{"formula": "nickel disilicide", "sg": "Fm-3m, #225", "case": "N_i, most stable site, N next to 2 Si and 1 Ni, N taken from N2 gas", "xc": "r2SCAN meta-GGA", "remark": "not checked against measurements", "solution energy E_sol excluding zero-point energy [eV]": 1.54, "solution energy E_sol including zero-point energy [eV]": 1.57}
{"formula": "gas-phase allyl–chloride exchange CpMo(CO)2(allyl) + BCl3 → CpMo(CO)2Cl + BCl2CH2CHCH2", "xc": "ωB97X-D3(BJ)", "length of the newly formed Mo–Cl bond in the first product [angstrom]": 2.31, "Mayer's bond order for the new molybdenum-chlorine bond in the first-listed product": 0.99, "partial atomic charge (Hirshfeld) on Mo in product 1 [e]": 0.41, "new B–C bond length in the second product [angstrom]": 1.57, "second-product Mayer bond order for the newly created B–C bond": 1.14, "B Hirshfeld charge (product 2) [e]": 0.18}
{"formula": "second reaction intermediate for cleavage of the Si–N bond in Si(NHSiH3)F2-NHSiH3 (silicon nitride cluster model) by H2F3⁻ in aqueous solution", "case": "3 further explicit waters, etchant at 1 mol/L, associative path; at this point: adduct", "xc": "ωB97M-V/SMD//B3LYP-D4", "WBI of the Si–N bond to the leaving group": 0.81, "IAO atomic charge at the Si centre [e]": 1.94, "IAO charge on the leaving N [e]": -1.19}
{"formula": "α-cristobalite SiO2(101) surface with 4.9 single silanol groups per nm²", "case": "band of the Hf-N stretch of NH2 bonded to Hf (mixed with the rock of NH2 bonded to Hf; one mode per cell) at the reacting site after the step O-HfI3* + NH3 → O-HfI2(NH2)* + HI (earlier: HfI4 binds at O-H and loses I as HI), 1.6 nm² cell", "xc": "r²SCAN+rVV10", "remark": "the product may have lower forms", "d_avg of the bonds involved in the stretching mode [angstrom]": 2.043, "Cartesian spring constant between the bonded atoms along the internuclear axis [eV/Å²]": 16.6, "share of the assigned vibration in the band [%]": 58}
{"formula": "In-Ga-O in the amorphous phase (In:Ga at. ratio 1:2)", "case": "Ga atom (bonded to 5 O at 1.88 to 2.17 Å), defect-free, quenched sample 5", "xc": "LAK on r²SCAN geometries", "remark": "such values missed their lab check; a learned potential made the glass", "⁷¹Ga QCC (C_Q) [MHz]": 25.2}
{"formula": "bare (110)-oriented tantalum surface", "case": "ordered monolayer of the carboxylic acid C7H6O2 (R-COOH → RCOO* + ½ H2, R = phenyl)", "xc": "optB88-vdW on rev-vdW-DF2 geometries", "remark": "not checked against measurements; a small difference, which magnifies errors; at one density or more, a carboxylate has bent over, and binds through its carbon too", "grafting energy per additional molecule between grafting densities of 3.72 and 4.35 nm⁻² (negative = favourable) [eV]": -3.4, "grafting energy per additional molecule between grafting densities of 4.35 and 5.21 nm⁻² (negative = favourable) [eV]": -1.1}
{"formula": "Mo(N(CH3)2)4 adsorbed on Mo(110) precovered with 14.3 Al per nm²", "case": "1.75 nm² cell", "xc": "RPBE//rev-vdW-DF2", "remark": "the same calculation in rev-vdW-DF2 missed its lab check on clean surfaces; an adsorbed state may be short-lived; it binds differently on the clean surface", "change in adsorption energy relative to the clean surface (positive = weaker binding) [eV]": 0.28}
{"formula": "vapor-phase addition of HCHO to MoO2(C5H7O2)2 to form Mo(HCOO)(C5H7O2)2(OH)", "case": "acac: acetylacetonate", "xc": "ωB97M-V//ωB97X-D3(BJ)", "remark": "not checked against measurements", "Δ_rH(298 K) [kJ mol⁻¹]": -124.2, "ΔG of reaction at 100 °C and 1 bar [kJ mol⁻¹]": -67.9, "ΔG of reaction at 200 °C and 1 bar [kJ mol⁻¹]": -52.2, "ΔG of reaction at 300 °C and 1 bar [kJ mol⁻¹]": -36.7, "ΔG of reaction at 400 °C and 1 bar [kJ mol⁻¹]": -21.2}
{"formula": "α-aluminium oxide", "sg": "R-3c, #167", "case": "Hf_Al-Ge_Al pair, charge -2, atom: Al with 3 O at 1.79 Å, 2.5 Å from the defect", "xc": "r2SCAN meta-GGA", "net Bader charge on Al in the ground state [e]": 2.42, "Al Bader charge variation ΔQ with respect to the perfect lattice [e]": -0.10}
{"formula": "amorphous Ga-Zn oxide (Ga:Zn = 2:1)", "case": "Ga atom (neighbours O at 1.84, 1.85 and 1.91 Å; H at 1.57 Å; nearest metal Zn at 2.96 Å; 1.57 Å from the defect) at interstitial H (charge -1; as H on metal; nearest metals Ga at 1.6 Å, Ga at 2.7 Å, Zn at 2.8 Å, Zn at 3.0 Å and Ga at 3.0 Å)", "xc": "LAK ΔSCF on r²SCAN geometries", "remark": "not checked against measurements; a learned potential made the glass; usually not the lowest form at this charge; includes a lasting rearrangement of the glass; without the cell's charged background, about 0.2 eV higher per unit of positive charge", "Ga 2p core-level binding energy shift relative to the Ga average in the defect-free film [eV]": -0.42}
{"formula": "bare rutile GeO2(110)", "case": "ordered monolayer of the amine C8H19N (R-NH2 → RNH2*, R = octyl), 2.8 molecules per nm², 1 per cell", "xc": "BEEF-vdW on rev-vdW-DF2 geometries", "remark": "not checked against measurements; sensitive to the slab's thickness", "monolayer formation energy per molecule from the uncoated substrate and the vapor (negative values favorable) [eV]": -1.85}
{"formula": "one O atom on free-standing graphene with a six-atom hole (one ring)", "xc": "r²SCAN+rVV10", "remark": "not checked against measurements; roughly relaxed, and needn't be a minimum or a saddle", "energy relative to the gas-phase atom at the neck of the widest pore [eV]": -0.48}